Computed values

HSE06 predicts that InGa4AlAs6 (space group Pmm2) (on the lattice of InGa4AlP6) has a calculated minimum direct band gap of 1.888 eV and a median optical excitation energy of 5.404 eV.

r2SCAN gives Mg6SnO8 (space group Fm-3m) (+0.75% biaxial strain in the (001) plane) an effective mass of electrons of 0.36 mₑ.

r2SCAN gives cubic Y3GeN (space group Pm-3m, No. 221) a near-Fermi-level density of states (DOS, window half-width ≈ 0.2 eV) of 0.543 states/eV per atom.

PBEsol+DMFT predicts that cubic Mo-Mn-Fe-Zn compound MoMnFeZn (space group F-43m, No. 216) has a largest long-lived d-shell local moment in the paramagnetic state of 0.986 μB, a highest instantaneous on-site magnetic moment of the d electrons of 2.175 μB and a quasiparticle mass enhancement of 1.803.

LDA gives trigonal VMo2S4Te2 (space group P3m1, No. 156) (remark: doubtful: it includes the strain energy of another functional's geometry) an enthalpy of formation of -0.75 eV atom⁻¹.

PET-OMAD-S (machine-learned potential) gives rhombohedral Hf3ZrCN2 (space group R3m, No. 160) (+4.5% [11-20] uniaxial strain) a volume of 13.8 Å^3/atom.

PET-OMat-S (machine-learned potential) gives tetragonal Zr-Ru-Co compound Zr4RuCo (space group I422, No. 97) a modulus of rigidity (Hill average) of 18.10 GPa, a VRH Young's modulus of 51.65 GPa, an elastic constant C11 of 154.7 GPa, an elastic constant C12 of 133.9 GPa, an elastic constant C13 of 86.60 GPa and an elastic constant C33 of 150.7 GPa.

PBEsol predicts that VMo8 (space group I4/mmm) has a volume of 15.1 Å^3/atom.

rev-vdW-DF2 predicts that Nb2ZrSeTe5 (space group P3m1) (-1.2% biaxial strain in the (0001) plane) has a near-Fermi-level density of states (DOS, window half-width ≈ 0.2 eV) of 0.686 states/eV per atom, an E_strain of 2.848 meV per atom and an average in-plane stress (σxx + σyy)/2 (tensile > 0) of -1.337 GPa.

Stillinger-Weber (force field) gives monoclinic Zn8S6TeSe (space group Pm, No. 6) a modulus of rigidity (Hill average) of 32.02 GPa, a VRH Young's modulus of 84.82 GPa, a VRH Poisson's ratio of 0.324, a polycrystalline P-wave velocity of 5.251 km s⁻¹, a transverse wave speed cT in a polycrystalline solid of 2.678 km s⁻¹ and a θD from the mean sound velocity of 321.6 K.

rev-vdW-DF2 gives trigonal ordered ReS0.5Se1.5 (space group P3m1, No. 156) (remark: doubtful: it relaxed to a cell whose proportions differ from the given one's by over 8%) a volume of 19.2 Å^3/atom.

MACE-MPA-0 (machine-learned potential) predicts that trigonal Ge5SnS5Se (space group P3m1, No. 156) (remark: without LO-TO splitting) has a maximum zone-center phonon frequency (no LO-TO splitting) of 264 1/cm.